First-principles data

compound  symmetry  theory  Voigt–Reuss–Hill shear modulus [GPa]  E_VRH [GPa]  elastic constant C11 [GPa]  elastic constant C12 [GPa]  elastic constant C13 [GPa]  elastic constant C33 [GPa]
SnAs4Se7  P-3m1  rev-vdW-DF2  29.08  71.56  105.7  26.61  27.86  48.53